Calculated properties

According to HSEsol, Sr₂AsCl in R3̄m, No. 166 has a formation energy from the elements of -1.86 eV atom⁻¹. At the r2SCAN level, V₂F₅ (vanadium fluoride) in C2/c, No. 15 shows a calculated band-gap energy of 0.24 eV.